DFT results

bare ruthenium(0001), reaction Ru(tmm)(CO)3 → Ru(tmm)(CO)2* + CO* (Ru(tmm)(CO)3 = tricarbonyl(trimethylenemethane)ruthenium) at a full inhibitor layer of methanesulfonic acid (bound by MeSO3H → CH3SO3* + ½ H2; 5.7 per nm²), less one molecule per cell,, 1.57 nm² cell / r²SCAN+rVV10 (remark: not checked against measurements; a structure isn't fully relaxed; a surface atom is drawn up, over an unknown barrier; from a constrained structure, not a true saddle; the inhibitors move aside, over an unknown barrier) / E_TS relative to the separated reactants 3.39 eV / surface reaction barrier starting from the adsorbed state 4.05 eV / TS energy on the inhibited surface relative to that on the uninhibited surface, each at its best site 7.33 eV